Formula  Theory  Total-energy difference E − E(ordered R$\bar{3}$m) [meV/atom]
L10 PdAu  MACE-MPA-0 (machine-learned potential)  -23.29